Crystal, System, Functional, Remark, Smallest r(O–Rh) to a substrate atom [Å], Distance from O to the farthest surface Rh atom bonded to it [Å], z coordinate relative to the highest non-hydrogen atom of the slab without adsorbate [Å]
clean (111) surface of rhodium, "O atom (bonded to 3 Rh of the surface) of reacted H2O2 (split into O (on Rh) and H2O (on Rh)), surface coverage 1.01 nm⁻²", r2SCAN+rVV10, other products may be lower, 1.97, 1.98, 1.3